Simulation summary

Within LAK on r²SCAN geometries, a Zn atom (bonded to 4 O; 3.21 Å from the defect) at an O vacancy holding two H (charge 0; as two H on metals; the missing O was bonded to 4 In; nearest metals In at 2.1 Å, In at 2.2 Å, In at 2.6 Å, In at 2.6 Å and In at 3.3 Å) in amorphous In-Ga-Zn oxide (In:Ga:Zn = 4:2:3) (remark: such values missed their lab check; a learned potential made the glass) is found to have a ⁶⁷Zn quadrupolar coupling constant C_Q of -23.2 MHz. A carbon substitutional on tin (CSn) in cassiterite (SnO₂) (charge state 0, off-center C resembling a vacancy-interstitial pair, defect density 1e20 cm⁻³, RTA at 300 K) was studied in r²SCAN + T-matrix and Boltzmann transport (remark: this method missed its lab check), where its frequency up to which the spectral thermal conductivity integrates to 50% of κ_lat equals 2.1 THz and its MFP below which phonons contribute 50% of the lattice thermal conductivity equals 60 nm.